Simulation summary

We ran r2SCAN on YPt4Al4 (R-3m) and found that its density is 10.24 g/cm³, its cohesive energy is 5.67 eV/atom and its states at Fermi level is 0.507 per eV per atom. When BaSrHfZrO6 (F-43m) is calculated with r2SCAN, the density is 6.80 g/cm³, the energy above competing phases is 26 meV/atom and the cohesive energy is 6.89 eV/atom. When Cs3PtI (R-3) is calculated with PBE, the density is 3.96 g/cm³, the energy above competing phases is 27 meV/atom and the cohesive energy is 2.43 eV/atom. When B4H4S6 (P-1) is calculated with r2SCAN+D4, the density is 1.63 g/cm³ and the energy above competing phases is 71 meV/atom.